r²SCAN-D4//ωB97X-D3(BJ) run on the gas-phase dissociative ionization e⁻ + SnH(OH)3 → Sn(OH)3 + H⁺ + 2 e⁻ (remark: not checked against measurements) finished: thermochemical threshold energy at 0 K = 16.46 eV
ωB97M-V//ωB97X-D3(BJ) run on gas-phase dissociative ionization e⁻ + CF2=CH → CF2⁺ + CH + 2 e⁻, parent molecule: 2,2-difluorovinyl radical (remark: not checked against measurements) finished: thermochemical threshold energy at 0 K = 16.21 eV
r²SCAN-D4//ωB97X-D3(BJ) run on gas-phase ion-pair dissociation e⁻ + SiFBrI → SiFI⁺ + Br⁻ + e⁻ (remark: not checked against measurements) finished: thermochemical threshold energy at 0 K = 8.36 eV
B2GP-PLYP-D3(BJ)//ωB97X-D3(BJ) run on gas-phase dissociative electron attachment e⁻ + GeCl(NMe2) → Ge(NMe2) + Cl⁻ (remark: not checked against measurements) finished: thermochemical threshold energy at 0 K = 0.66 eV
PBE0-D3(BJ)//ωB97X-D3(BJ) run on the gas-phase dissociative ionization e⁻ + WF3Cl3 → WF2Cl3⁺ + F + 2 e⁻ (remark: not checked against measurements) finished: thermochemical threshold energy at 0 K = 12.64 eV
PBE0-D3(BJ)//ωB97X-D3(BJ) run on the gas-phase ion-pair formation e⁻ + BCl3(OH2) → BCl2(OH2)⁺ + Cl⁻ + e⁻ (remark: not checked against measurements) finished: thermochemical threshold energy at 0 K = 7.10 eV
PBE0-D3(BJ)//ωB97X-D3(BJ) run on reaction SnCl2(OH2)(g) + e⁻ → SnCl2(g) + H2O⁺(g) + 2e⁻ (remark: not checked against measurements) finished: thermochemical threshold energy at 0 K = 13.04 eV
ωB97M-V//ωB97X-D3(BJ) run on gas-phase dissociative ionization e⁻ + TaF4(OSiMe3) → TaF3(OSiMe3) + F⁺ + 2 e⁻ (remark: not checked against measurements) finished: thermochemical threshold energy at 0 K = 23.54 eV
PBE0-D3(BJ)//ωB97X-D3(BJ) run on gas-phase dissociative electron attachment e⁻ + MoO2Cl(NEtMe) → MoOCl(NEtMe) + O⁻ (remark: not checked against measurements; a ground state's spin is unsure) finished: thermochemical threshold energy at 0 K = 4.96 eV
ωB97M-V//ωB97X-D3(BJ) run on electron-impact dissociative attachment of CoS2 gas forming CoS and S⁻ (remark: not checked against measurements; a ground state's spin is unsure) finished: thermochemical threshold energy at 0 K = 0.44 eV
B2GP-PLYP-D3(BJ)//ωB97X-D3(BJ) run on gas-phase ion-pair formation e⁻ + Si(nBu)Cl3 → Si(nBu)Cl2⁺ + Cl⁻ + e⁻ (remark: not checked against measurements) finished: thermochemical threshold energy at 0 K = 7.98 eV
ωB97M-V//ωB97X-D3(BJ) run on gas-phase dissociative ionization e⁻ + HfEt(NMe2)2 → Hf(NMe2)2⁺ + C2H5 + 2 e⁻ (remark: not checked against measurements) finished: thermochemical threshold energy at 0 K = 8.52 eV
B2GP-PLYP-D3(BJ)//ωB97X-D3(BJ) run on gas-phase ion-pair formation e⁻ + RuMeF3 → RuMeF2⁺ + F⁻ + e⁻ (remark: not checked against measurements; a ground state's spin is unsure) finished: thermochemical threshold energy at 0 K = 9.48 eV
ωB97M-V//ωB97X-D3(BJ) run on gas-phase electron-impact dissociative ionization FeOF2 + e⁻ → O⁺ + FeF2 + 2e⁻ (remark: not checked against measurements; the double hybrid and the other functionals disagree) finished: thermochemical threshold energy at 0 K = 15.64 eV
CCSD(T)//ωB97X-D3(BJ) run on gas-phase electron-impact dissociative ionization InHF + e⁻ → F⁺ + InH + 2e⁻ (remark: not checked against measurements) finished: thermochemical threshold energy at 0 K = 20.88 eV
B2GP-PLYP-D3(BJ)//ωB97X-D3(BJ) run on gas-phase dissociative ionization e⁻ + TiF4(PMe3) → TiF4 + PMe3⁺ + 2 e⁻ (remark: not checked against measurements) finished: thermochemical threshold energy at 0 K = 8.43 eV